DFT results

With GGA-PBEsol, we obtain for orthorhombic Cu$_2$SiSe$_3$ (Cmc2$_1$) a theoretical band gap of 0.50 eV.
With HISS, we obtain for Pb$_{\mathrm{Zr}}$ in c-Zr$_3$N$_4$ (I-43d) (1 out of 12) a theoretical largest E$_g$ near the Fermi energy of 2.072 eV and a theoretical E$_{LUMO}$ − E$_{HOMO}$ of 2.072 eV. As measured, undoped Zr3N4 (cubic (c-Zr3N4), I-43d) has a band gap of 1.6 eV.
With vdW-DF-cx, we obtain for Vac$_{\mathrm{Pd}}^{×}$ in tetragonal CaPdAlSi$_2$ (I-4m2) (supercell size: 45 atoms, reference: pure elements) (remark: doubtful: it includes the strain energy of another functional's geometry) an energy of formation of 2.28 eV.
Calculations on monoclinic NaCuMnSe$_2$ (Cm) with revM06 yield a theoretical largest E$_g$ near the Fermi energy of 3.436 eV, a theoretical E$_{LUMO}$ − E$_{HOMO}$ of 3.436 eV and a highest spin magnetic moment among all atomic sites of 4.471 μ_B.